Simulation summary

Within vdW-DF2, Zr3PdZn2 intermetallic (No. 123) is found to have a volume of 19.9 Å³ per atom. Within PET-MAD-S 1.6 (machine-learned potential), Zn5S2Te3 (No. 44) is found to have an energy of formation of -0.72 eV per atom. Within r2SCAN, LaPdPt4 intermetallic (No. 65) is found to have a density of states within about 0.2 eV of the Fermi level of 0.719 states/eV per atom. Within PBEsol, KNa4F5 (potassium sodium fluoride) (No. 166) is found to have a bulk modulus of 44 GPa. SnSiC2 (No. 8) was studied in HISS (remark: doubtful), where its calculated band gap equals 1.05 eV. Within PBEsol, LaBS3 (No. 12) (remark: doubtful: two programs disagree under PBEsol) is found to have a mean electron mass of 1.92 electron masses. Cs3KMoWO8 (No. 156) was studied in r2SCAN (remark: doubtful), where its hole mass (harmonic mean over directions) equals 5.035 m_e. Within CAM-B3LYP, Sr4SeTe3 (Cmmm) is found to have a calculated band gap of 5.24 eV. KNa2N9 (C2/m) was studied in AM05, where its hole mass (harmonic mean over directions) equals 2.422 m_e and its energy of mixing from KN3 and NaN3 in the R-3m structure equals 4.867 meV/atom. Al3PAs2 (No. 44) was studied in optB86b-vdW, where its calculated band gap equals 1.45 eV. Within PBEsol, Na3SbS2Se2 (Fmm2) is found to have an energy of formation of -0.75 eV per atom. Within PBEsol, Pb3PtS7Te (No. 160) (same cell size and shape as Sn3PtS7Te) (remark: doubtful: differences from other cells or methods may come from unequal k-meshes, smearings or other settings) is found to have a lowest optical phonon at the zone centre (negative if imaginary) of -51.35 cm⁻¹.